First-principles data

[DFT-r2SCAN] Cd4HgO5 (I4/m): enthalpy of formation = -1.06 eV/atom
[DFT-r2SCAN] TaRhNi4 (F-43m), +1% biaxial strain in the (111) plane: cell volume per atom = 12.0 A^3/atom
[DFT-HSE06] AuHfIr (Cmcm): lowest zone-centre optic mode frequency (negative when imaginary) = 47.14 1/cm
[PET-OMat-S (machine-learned potential)] Co3Ga2Ge2 (R-3m): lowest zone-centre optic mode frequency (negative when imaginary) = 112.1 1/cm
[DFT (LDA)] CdPbSe2 (P63mc), -4.5% strain along [11-20], no Poisson relaxation (remark: doubtful): average electron effective mass = 0.23 m0
[DFT (LDA)] In2Si2O7 (C2/m), +1% uniaxial strain along [001]: computed lowest direct bandgap = 2.810 eV
[DD-RSH-CAM] C6Cl4O6Ru2 (C2/m), 2 GPa: computed lowest direct bandgap = 5.813 eV
[DFT-r2SCAN] Nb4W5 (P-3m1): single-crystal elastic constant C33 = 360.9 GPa, single-crystal elastic constant C44 = 107.7 GPa, Poisson's ratio (Voigt–Reuss–Hill average) = 0.335, longitudinal wave velocity of the polycrystalline aggregate = 5.111 km s⁻¹, polycrystalline shear wave velocity = 2.546 km s⁻¹, Θ_D (elastic) = 332.7 K
[DFT-PBEsol] AsFeMn2 (F-43m), +0.5% [111] uniaxial strain: cell volume per atom = 11.2 A^3/atom
[DFT-r2SCAN] lead metastannate (R-3), +4.5% [1-100] uniaxial strain: uniaxial stress (tension positive) = 5.127 GPa
[BEEF-vdW] TiNbSe2Te2 (P3m1): cell volume per atom = 25.8 A^3/atom
[DFT-HSE06] CsRbK2Ca4Bi4 (I4mm), on the lattice of CsRbK2Ca4Sb4: computed E_g = 1.54 eV
[DFT-r2SCAN] ZrRuCoIn (F-43m): bulk modulus B = 180 GPa
[vdW-DF-cx] BaIrLa2 (R-3m): cell volume per atom = 36.7 A^3/atom
[DFT-PBEsol] Hg2Mg3Te5 (I-4m2): average electron effective mass = 0.09 m0
[DFT-r2SCAN] Al3CoIrNiZr3 (P-6): enthalpy of formation = -0.76 eV/atom